DFT results

With DFT (PBEsol), we obtain for a Ga dopant on a B site (Ga_B) (7-fold site) in nickel boride (NiB₄) [#166] (1 out of 52) a substitution energy of 1.31 eV.

With SevenNet-l3i5 (machine-learned potential), we obtain for a Rh dopant on a vanadium site (Rh_V) in A15 V₃Au [#223] (1 out of 24) a substitution energy of -0.77 eV.

With HSE06 hybrid DFT, we obtain for Ni substituting for B in CuBS2 [I-42d] (1 in 10) (remark: doubtful: it includes the strain energy of another functional's geometry) a substitution energy of 0.63 eV.

With r2SCAN+SOC, we obtain for an In dopant on a Sb site (In_Sb) in zirconium rhodium antimonide (Zr₆RhSb₂) [#157] (1 out of 6) (remark: doubtful: it includes the strain energy of another functional's geometry) a substitution energy of 1.50 eV.

With GAM, we obtain for an O dopant on a C site (O_C) (site 4 of 5) in tungsten molybdenum chromium carbide (W₂Mo₂CrC₅) [#38] (1 out of 25) (remark: doubtful: it includes the strain energy of another functional's geometry) a substitution energy of -1.59 eV.

With MACE-MPA-0+D3(BJ) (machine-learned potential), we obtain for a Cl dopant on a S site (Cl_S) (next to 1 Pt and 2 Sn) in tin platinum sulfide (Sn₂PtS₆) [#12] (1 out of 18) a substitution energy of -0.35 eV.

With DFT (PBEsol), we obtain for a Ga dopant on an Al site (Ga_Al) (3-fold site) in intermetallic BaSr₄InAl₅ [#187] (1 out of 20) a substitution energy of -0.50 eV.

Calculations on a Ti dopant on a Sc site (Ti_Sc) in scandium monoarsenide (ScAs) [#194] (1 out of 16) with MACE-MPA-0 (machine-learned potential) yield a substitution energy of 0.93 eV.

With r2SCAN meta-GGA, we obtain for a Pb dopant on a Hg site (Pb_Hg) in cinnabar-type mercury(II) selenide [#154] (1 out of 12) (remark: doubtful: it includes the strain energy of another functional's geometry) a substitution energy of -0.41 eV.

Calculations on a Pd dopant on a Ta site (Pd_Ta) in cubic perovskite potassium metatantalate (1 out of 7) with r2SCAN meta-GGA yield a substitution energy of 11.54 eV.

Calculations on a Se dopant on an O site (Se_O) in scandium oxide fluoride (ScOF) [#92] (1 out of 16) with GAM (remark: doubtful: it includes the strain energy of another functional's geometry) yield a substitution energy of 5.09 eV.

With r2SCAN+rVV10, we obtain for a Sn dopant on a Cd site (Sn_Cd) in cubic cadmium(II) selenide [#216] (1 out of 16) a substitution energy of 1.49 eV.

With r2SCAN meta-GGA, we obtain for an Au dopant on a Rh site (Au_Rh) in intermetallic Zr₄RhCu₃ [#166] (1 out of 4) a substitution energy of 0.89 eV.

Calculations on a Pt dopant on a Ge site (Pt_Ge) in α-PbO2-type germanium(IV) oxide [#60] (1 out of 16) with TM (remark: doubtful: it includes the strain energy of another functional's geometry) yield a substitution energy of 4.00 eV.

Calculations on a Ga dopant on a Zn site (Ga_Zn) (7-fold site) in lanthanum zinc germanide (La₂Zn₆Ge₃) [#189] (1 out of 18) with DFT-LDA (remark: doubtful: it includes the strain energy of another functional's geometry) yield a substitution energy of 0.34 eV.

With r2SCAN meta-GGA, we obtain for a Pd dopant on a Ga site (Pd_Ga) in 2H-gallium monophosphide (1 out of 18) a substitution energy of 2.12 eV.